We ran r²SCAN+rVV10 on monoclinic Hf0.5Zr0.5O2 of space group P21/c doped with La (3.12% of cation sites) and Y (3.12% of cation sites), compensated by vacancies on 1.56% of O sites (cell and ions relaxed to zero stress, single Hf15Zr15LaYO63 SQS cell) (remark: not checked against measurements) and found that its K_VRH is 168 GPa and its Hill average of the shear modulus, μH is 92 GPa. When polar orthorhombic (Pca21) Hf0.5Zr0.5O2 with Ba on 6.25% of the cation sites and compensating vacancies on 3.12% of the O sites (stress-free, one quasi-random Hf15Zr15Ba2O62 cell) is calculated with GGA-PBEsol (remark: not checked against measurements), the K_VRH is 181 GPa and the Hill average of the shear modulus, μH is 92 GPa. When Pca2₁ HfO2 with 18.8% Y on cation sites, compensated by vacancies on 4.69% of O sites (cell and ions relaxed to zero stress, single Hf26Y6O61 SQS cell) is calculated with GGA-PBEsol (remark: not checked against measurements; the polar phase is strongly distorted), the K_VRH is 202 GPa and the Hill average of the shear modulus, μH is 87 GPa. When Pca2₁ HfO2 with 6.25% Yb on cation sites, compensated by vacancies on 1.56% of O sites (cell and ions relaxed to zero stress, single Hf30Yb2O63 SQS cell) is calculated with HSE (remark: not checked against measurements), the K_VRH is 214 GPa and the Hill average of the shear modulus, μH is 109 GPa. When Pca2₁ HfO2 with 3.12% Sn on the cation sites (cell and ions relaxed to zero stress, single Hf31SnO64 SQS cell) is calculated with r²SCAN+rVV10 (remark: not checked against measurements), the K_VRH is 224 GPa and the Hill average of the shear modulus, μH is 120 GPa. When tetragonal (P42/nmc) Hf0.5Zr0.5O2 with Si on 6.25% of the cation sites and uncompensated vacancies on 3.12% of the O sites (stress-free, one quasi-random Hf15Zr15Si2O62 cell) is calculated with r²SCAN+rVV10 (remark: not checked against measurements; the tetragonal cell is distorted, and is tetragonal only on average), the K_VRH is 152 GPa and the Hill average of the shear modulus, μH is 52 GPa. When polar orthorhombic HfO2 (space group Pca2_1) with 3.12% of the cations replaced by Gd and 1.56% of the anions replaced by F (cell and ions relaxed to zero stress, single Hf31GdO63F SQS cell) is calculated with LDA (remark: not checked against measurements), the K_VRH is 235 GPa and the Hill average of the shear modulus, μH is 117 GPa. We ran r²SCAN+rVV10 on polar orthorhombic (Pca21) Hf0.5Zr0.5O2 with La on 12.5% of the cation sites and W on 6.25% of the cation sites (stress-free, one quasi-random Hf13Zr13La4W2O64 cell) (remark: not checked against measurements) and found that its K_VRH is 179 GPa and its Hill average of the shear modulus, μH is 83 GPa. When polar orthorhombic Hf0.5Zr0.5O2 (space group Pca2_1) with 6.25% of the cations replaced by La and 3.12% of the anions replaced by F (cell and ions relaxed to zero stress, single Hf15Zr15La2O62F2 SQS cell) is calculated with LDA (remark: not checked against measurements), the K_VRH is 222 GPa and the Hill average of the shear modulus, μH is 104 GPa. We ran r²SCAN on Pca2₁ Hf0.5Zr0.5O2 with 18.8% Lu on cation sites, compensated by vacancies on 4.69% of O sites (cell and ions relaxed to zero stress, single Hf13Zr13Lu6O61 SQS cell) (remark: not checked against measurements; the polar phase is strongly distorted) and found that its K_VRH is 207 GPa and its Hill average of the shear modulus, μH is 89 GPa. When cation–anion co-doped tetragonal Hf0.5Zr0.5O2 (P42/nmc) with V on 12.5% of cation sites and N on 6.25% of anion sites (cell and ions relaxed to zero stress, single Hf14Zr14V4O60N4 SQS cell) is calculated with r²SCAN+rVV10 (remark: not checked against measurements; the tetragonal cell is distorted, and is tetragonal only on average), the K_VRH is 155 GPa and the Hill average of the shear modulus, μH is 45 GPa. We ran r²SCAN+rVV10 on cation–anion co-doped tetragonal ZrO2 (P42/nmc) with Sc on 3.12% of cation sites and F on 1.56% of anion sites (cell and ions relaxed to zero stress, single Zr31ScO63F SQS cell) (remark: not checked against measurements) and found that its K_VRH is 191 GPa and its Hill average of the shear modulus, μH is 75 GPa.